First-principles data

Crystal & Functional & Interface binding energy [meV/Å^2] & Interface spacing [Å] & Interface dipole Δ [eV] \\
\hline
vertical SnS2/arsenene heterostructure of monolayers & r2SCAN+rVV10 & 11.8 & 3.55 & -0.0290 \\
vertical PtSeS/PtS2 heterostructure of monolayers & r2SCAN+rVV10 & 14.9 & 3.30 & 0.0261 \\
vertical SiH/In2Se3-tet heterostructure of monolayers & r2SCAN+rVV10 & 7.98 & 2.78 & 0.0134 \\
WTeS on PtSeTe & r2SCAN+rVV10 & 16.3 & 3.52 & 0.157 \\
PdSe2 on PtTe2 & r2SCAN+rVV10 & 16.4 & 3.35 & 0.0939 \\
WSe2 on WSi2N4 & r2SCAN+rVV10 & 19.4 & 3.41 & 0.131 \\
WTeS on Mo0.5W0.5Se2 & r2SCAN+rVV10 & 17.6 & 3.44 & 0.0401 \\
TeO2 on GaS & r2SCAN+rVV10 & 13.8 & 3.13 & 0.0142 \\
PtSSe on ZrS2 & r2SCAN+rVV10 & 14.6 & 3.37 & -0.111 \\
BiTeI on MgAl2S4 & r2SCAN+rVV10 & 11.0 & 3.62 & 0.0445 \\
WSeS on phosphorene & r2SCAN+rVV10 & 18.6 & 3.40 & -0.0269 \\
vertical PtSTe/WS2 heterostructure of monolayers & r2SCAN+rVV10 & 16.1 & 3.62 & -0.0968 \\